GGA-PBEsol run on Ti₂AlN (titanium aluminum nitride) in No. 194, (10-10) surface, film 12.8 angstroms in thickness finished: E_surf = 2.83 J/m²
HSE run on Cs₄KH₅ (cesium potassium hydride) in No. 166, (11-20) surface, film 4.3 angstroms in thickness finished: E_surf = 0.17 J/m²
r²SCAN run on Mg₂ZnO₃ (magnesium zinc oxide) in No. 129, (001) surface, film 12.7 angstroms in thickness finished: E_surf = 0.81 J/m²
HSE run on Hf2N in Pnnm, (010) surface, 8.2 Å film (remark: doubtful: it includes the strain energy of another functional's geometry) finished: E_surf = 2.66 J/m²
HSE run on Ca-Zn-Ga compound CaZnGa₃ in No. 119, (100) surface, film 4.2 angstroms in thickness (remark: doubtful: it includes the strain energy of another functional's geometry) finished: E_surf = 0.89 J/m²
r²SCAN run on Mg5Rh4Pt in P4/mmm, (110) surface, 6.6 Å film finished: E_surf = 1.71 J/m²
mBEEF run on CsFI in No. 139, (110) surface, film 6.2 angstroms in thickness (remark: doubtful: it includes the strain energy of another functional's geometry) finished: E_surf = 0.08 J/m²
HSE run on YBiV2O8 in I-4m2, (100) surface, 7.2 Å film finished: E_surf = 0.39 J/m²
r²SCAN run on Ni-Ag-Sn compound Ni₃AgSn₃ in No. 8, (010) surface, film 8.2 angstroms in thickness finished: E_surf = 1.06 J/m²
PET-OMat-S (machine-learned potential) run on V-Pt-Ni compound V₅Pt₄Ni in No. 123, (101) surface, film 7.9 angstroms in thickness finished: E_surf = 2.45 J/m²
PET-OMat-S (machine-learned potential) run on Cu₈Si (copper silicide) in No. 139, (101) surface, film 13.1 angstroms in thickness finished: E_surf = 1.57 J/m²
PET-OMat-S (machine-learned potential) run on Pd-Ag-Bi compound Pd₆Ag₅Bi in No. 65, (010) surface, film 12.5 angstroms in thickness finished: E_surf = 1.11 J/m²
GGA-PBEsol run on SrNiGe2 in Cmcm, (001) surface, 4.2 Å film finished: E_surf = 1.01 J/m²
HSE03 run on ScRh₂Si₂ (scandium rhodium silicide) in No. 139, (100) surface, film 7.9 angstroms in thickness (remark: doubtful: it includes the strain energy of another functional's geometry) finished: E_surf = 2.11 J/m²
r²SCAN run on Y₃PdAl₃Si₂ (yttrium palladium aluminum silicide) in No. 189, (10-10) surface, film 11.8 angstroms in thickness finished: E_surf = 1.24 J/m²
r²SCAN run on Ca-Pd-In compound CaPd₄In₂ in No. 136, (100) surface, film 7.8 angstroms in thickness finished: E_surf = 1.18 J/m²
PBEsol+U run on Rb₂NiSb₂ (rubidium nickel antimonide) in No. 63, (100) surface, film 14.7 angstroms in thickness (remark: doubtful: it includes the strain energy of another functional's geometry) finished: E_surf = 0.22 J/m²
GGA-PBEsol run on LaHfGe₃ (lanthanum hafnium germanide) in No. 194, (11-20) surface, film 6.4 angstroms in thickness finished: E_surf = 1.39 J/m²
optPBE-vdW run on U₂Co₃Si (uranium cobalt silicide) in No. 194, (10-10) surface, film 13.1 angstroms in thickness (remark: doubtful: it includes the strain energy of another functional's geometry) finished: E_surf = 2.23 J/m²
N12 run on V-W-Cr compound V₃W₆Cr₂ in No. 12, (110) surface, film 12.7 angstroms in thickness (remark: doubtful: it includes the strain energy of another functional's geometry) finished: E_surf = 3.56 J/m²
r2SCAN+D3(BJ) run on Ca2SiO4 in C2/c, (001) surface, 8.9 Å film finished: E_surf = 0.98 J/m²
WC run on Ti-Ir-Ga compound TiIr₂Ga in No. 139, (100) surface, film 4.1 angstroms in thickness (remark: doubtful: it includes the strain energy of another functional's geometry) finished: E_surf = 2.59 J/m²
r2SCAN+SOC run on Ba-Pd-In compound BaPdIn in No. 198, (001) surface, film 10.7 angstroms in thickness finished: E_surf = 0.68 J/m²
HSE run on Ir-Co-Ni compound IrCo₅Ni in No. 107, (100) surface, film 3.8 angstroms in thickness (remark: doubtful: it includes the strain energy of another functional's geometry) finished: E_surf = 2.08 J/m²